Calculations on BP (F-43m) with Se on 1.56% of the P sites (6.7×10²⁰ cm⁻³) (periodic array of neutral dopants, at the undoped r2SCAN lattice, no spin-orbit coupling) with TASK on r2SCAN geometries (remark: the same calculation in HSE06 missed its lab check) yield a theoretical change in the gap between the host-like VBM and CBM on doping of -0.017 eV.